{"compound": "Co₆Ti₂Ta", "space_group": "C222", "method": "MACE-MPA-0 (machine-learned potential)", "wavenumber of the lowest-lying optical phonon at the Brillouin zone centre (negative if imaginary) [cm-1]": -60.99}
{"compound": "ordered Mg₀.₅Hg₀.₅S", "space_group": "R3m", "system": "uniaxial [112̄0] strain of -0.8%", "method": "PET-MAD-S 1.6 (machine-learned potential)", "wavenumber of the lowest-lying optical phonon at the Brillouin zone centre (negative if imaginary) [cm-1]": 46.10}
{"compound": "Pt4Zn3Sn3", "space_group": "P2/m", "method": "PET-OMAD-S (machine-learned potential)", "wavenumber of the lowest-lying optical phonon at the Brillouin zone centre (negative if imaginary) [cm-1]": 43.95}
{"compound": "Zn₃STe₂", "space_group": "P3̄m1", "method": "PET-OMAD-S (machine-learned potential)", "wavenumber of the lowest-lying optical phonon at the Brillouin zone centre (negative if imaginary) [cm-1]": -56.98}
{"compound": "ordered Cd₀.₅Hg₀.₅S", "space_group": "P3m1", "system": "uniaxial [0001] strain of +1%", "method": "GGA-PBE", "wavenumber of the lowest-lying optical phonon at the Brillouin zone centre (negative if imaginary) [cm-1]": 31.62}
{"compound": "t-Se", "system": "under biaxial strain of -3.6% in the (0001) plane, other dimensions fixed", "method": "DFT-LDA", "wavenumber of the lowest-lying optical phonon at the Brillouin zone centre (negative if imaginary) [cm-1]": 137.6}
{"compound": "orthorhombic InS", "system": "strained +3% in shear between [100] and [001]", "method": "GGA-PBEsol", "wavenumber of the lowest-lying optical phonon at the Brillouin zone centre (negative if imaginary) [cm-1]": 38.37}
{"compound": "wurtzite HgSe", "space_group": "P63mc", "method": "r²SCAN", "wavenumber of the lowest-lying optical phonon at the Brillouin zone centre (negative if imaginary) [cm-1]": 18.44}
{"compound": "rhombohedral BN", "method": "optB86b-vdW", "wavenumber of the lowest-lying optical phonon at the Brillouin zone centre (negative if imaginary) [cm-1]": 736.6}
{"compound": "WRuN2", "space_group": "P63/mmc", "method": "PET-OMat-S (machine-learned potential)", "wavenumber of the lowest-lying optical phonon at the Brillouin zone centre (negative if imaginary) [cm-1]": 32.70}
{"compound": "B2 AuMg", "space_group": "Pm3̄m", "system": "+3% isotropic strain within the (111) plane", "method": "PET-OMat-S (machine-learned potential)", "wavenumber of the lowest-lying optical phonon at the Brillouin zone centre (negative if imaginary) [cm-1]": 152.6}
{"compound": "Ca₄PBiO", "space_group": "I4mm", "system": "under biaxial strain of +1% in the (100) plane, other dimensions fixed", "method": "PET-MAD-S 1.6 (machine-learned potential)", "wavenumber of the lowest-lying optical phonon at the Brillouin zone centre (negative if imaginary) [cm-1]": 79.19}
{"compound": "β-InSe", "system": "-1.5% isotropic strain within the (0001) plane", "method": "r²SCAN+D3(BJ)-ATM", "wavenumber of the lowest-lying optical phonon at the Brillouin zone centre (negative if imaginary) [cm-1]": 15.71}
{"compound": "LaAgAl3", "space_group": "I4mm", "system": "on the lattice of LaCuAl3", "method": "GGA-PBE", "wavenumber of the lowest-lying optical phonon at the Brillouin zone centre (negative if imaginary) [cm-1]": 95.05}
{"compound": "PdMoSi", "space_group": "F4̄3m", "method": "MACE-MPA-0 (machine-learned potential)", "wavenumber of the lowest-lying optical phonon at the Brillouin zone centre (negative if imaginary) [cm-1]": 218.3}
{"compound": "Hf₂BiKO₆", "space_group": "I4̄2m", "method": "MACE-MPA-0 (machine-learned potential)", "wavenumber of the lowest-lying optical phonon at the Brillouin zone centre (negative if imaginary) [cm-1]": -123.3}
{"compound": "Mo₂HfN₃", "space_group": "P6̄m2", "method": "MACE-MPA-0 (machine-learned potential)", "wavenumber of the lowest-lying optical phonon at the Brillouin zone centre (negative if imaginary) [cm-1]": 64.11}
{"compound": "Bi4Se3Te3", "system": "sheet", "method": "GGA-PBE", "wavenumber of the lowest-lying optical phonon at the Brillouin zone centre (negative if imaginary) [cm-1]": 31.86}
{"compound": "1T-TiSe2", "space_group": "P-3m1", "system": "at 6 GPa", "method": "GFN1-xTB (tight binding)", "remark": "doubtful: it relaxed to a cell whose proportions differ from the given one's by over 8%", "wavenumber of the lowest-lying optical phonon at the Brillouin zone centre (negative if imaginary) [cm-1]": 139.6}
{"compound": "ordered Sn₀.₂Si₀.₈C", "space_group": "P3m1", "system": "under biaxial strain of +1.6% in the (0001) plane, other dimensions fixed", "method": "GFN1-xTB (tight binding)", "wavenumber of the lowest-lying optical phonon at the Brillouin zone centre (negative if imaginary) [cm-1]": 88.22}
{"compound": "Al2PAs", "space_group": "R3m", "method": "PET-MAD-S 1.6 (machine-learned potential)", "wavenumber of the lowest-lying optical phonon at the Brillouin zone centre (negative if imaginary) [cm-1]": 91.39}
{"compound": "ordered Hf₀.₂₅Ti₀.₇₅O₂", "space_group": "Immm", "system": "+0.75% isotropic strain within the (001) plane", "method": "GGA-PBEsol", "wavenumber of the lowest-lying optical phonon at the Brillouin zone centre (negative if imaginary) [cm-1]": -93.99, "average electronic part of the relative permittivity": 7.083, "n_∞ (orientational average)": 2.662}
{"compound": "AgSrOF", "space_group": "P4/nmm", "method": "GGA-PBE", "wavenumber of the lowest-lying optical phonon at the Brillouin zone centre (negative if imaginary) [cm-1]": -169.5}
{"compound": "ordered Al₀.₅Ga₀.₅", "space_group": "P4/mmm", "system": "under an applied pressure of 4 GPa", "method": "rVV10", "wavenumber of the lowest-lying optical phonon at the Brillouin zone centre (negative if imaginary) [cm-1]": 141.2}